Calculated properties

compound & space group & functional & remark & mixing enthalpy with respect to R3m Ba$_2$NiGe and R3m Ba$_2$CoGe [meV/atom] \\
\hline
Ba6Co2NiGe3 & Cm & HSEsol & doubtful & 1.509 \\